DFT results

crystal, space group, method, result
FeCo4Ni7, P-1, r²SCAN, net magnetization 1.39 T; P(EF) -66 %
tetragonal MgZn2F6, "P4_2/mnm, #136", r2SCAN shifted to the HSE06 gap, long-wavelength index of refraction 1.46; clamped-ion dielectric permittivity ε(∞) 2.12; refractive index at 589 nm 1.46; static electronic birefringence 0.022; birefringence at 589 nm 0.022; Abbe value 100
tetragonal PdGa5, "I4/mcm, #140", r²SCAN, Re εr at 633 nm wavelength -12; imaginary permittivity ε″ at 633 nm 45
cubic V6CrSn, "Pm-3, #200", r²SCAN, distance between nearest vanadium atoms 2.28 angstrom; dNN(V–Cr) 2.67 angstrom; dNN(V–Sn) 2.73 angstrom
K2CuVS4, Fddd, r2SCAN+rVV10, shear modulus of elasticity 13.5 GPa; E 34.6 GPa; Poisson ratio 0.28; density 2.78 g cm⁻³; inverse volume compressibility 24.4 GPa; AU 1.7
Zr2AuB2, Cmmm, r²SCAN, "ε″ (interband, 0.5 eV) 29; ε″ (interband, 0.75 eV) 25; ε″ (interband, 1 eV) 22; ε″ (interband, 1.25 eV) 17; ε″ (interband, 1.5 eV) 13; ε″ (interband, 2 eV) 11"
orthorhombic Hf2AlSi2, "Immm, #71", r²SCAN, V/N 16.6 Å³/atom
monoclinic CaNiF4, "C2/c, #15", HSE, theoretical electronic band gap 6.34 eV
V6IrSn, Pm-3, r²SCAN, "ε″ (interband, 0.5 eV) 116; ε″ (interband, 0.75 eV) 53; ε″ (interband, 1 eV) 52; ε″ (interband, 1.25 eV) 57; ε″ (interband, 1.5 eV) 45; ε″ (interband, 2 eV) 34"
tetragonal Rh4AuZn5, "P4/mmm, #123", r²SCAN, g(EF) 0.34 per eV per atom
monoclinic V2RuGe, "P2_1/m, #11", r²SCAN, reflectivity for light of wavelength 450 nm 58 %; reflectivity for light of wavelength 550 nm 57 %; reflectivity for light of wavelength 633 nm 59 %; reflectivity for light of wavelength 650 nm 59 %
Cs3PO3S, P21/m, HSE, "theoretical smallest direct band-gap energy Eg,dir 5.03 eV; theoretical band gap with SOC 5.03 eV"
orthorhombic La3Zn2Ge2, "Immm, #71", r²SCAN, distance between nearest zinc atoms 2.43 angstrom; dNN(Zn–Ge) 2.55 angstrom; dNN(La–Ge) 3.20 angstrom; dNN(La–Zn) 3.21 angstrom
orthorhombic K2InSb, "Pbcm, #57", r2SCAN+rVV10, "ε″ (interband, 0.5 eV) 8.3; ε″ (interband, 0.75 eV) 6.5; ε″ (interband, 1 eV) 7.7; ε″ (interband, 1.25 eV) 6.8; ε″ (interband, 1.5 eV) 7.9; ε″ (interband, 2 eV) 7.9"
monoclinic Ca3Ga, "P2_1/m, #11", r²SCAN, shear modulus of elasticity 11.8 GPa; E 30.2 GPa; Poisson ratio 0.28; density 2.26 g cm⁻³; inverse volume compressibility 23.0 GPa; AU 1.3
orthorhombic Mg2Rh3Zn, "Cmmm, #65", r²SCAN, "ε″ (interband, 3 eV) 10; ε″ (interband, 5 eV) 5.2"